DFT results

GGA-PBEsol run on CuAl2 (copper dialuminide) (I4/mcm, No. 140), Sn randomly substituted for Al, c = 6.2/100 per lattice site, or 9% relative to Al sites only finished: typical nearest-neighbour Sn–Sn separation = 3.85 Å, typical distance d(Sn–Cu) to the closest Cu atom = 2.64 Å, typical distance d(Sn–Al) to the closest Al atom = 2.77 Å, typical nearest-neighbour Cu–Cu separation = 2.44 Å, typical distance d(Cu–Al) to the closest Al atom = 2.54 Å, typical nearest-neighbour Al–Al separation = 2.72 Å
GGA-PBEsol run on NiSi (Pnma), randomly placed Sn atoms on Si sites, 6.2 per 100 lattice sites, or 12% of the Si sites finished: typical nearest-neighbour Sn–Sn separation = 3.21 Å, typical distance d(Sn–Si) to the closest Si atom = 2.83 Å, typical distance d(Sn–Ni) to the closest Ni atom = 2.45 Å, typical nearest-neighbour Si–Si separation = 2.67 Å, typical distance d(Si–Ni) to the closest Ni atom = 2.28 Å, typical nearest-neighbour Ni–Ni separation = 2.59 Å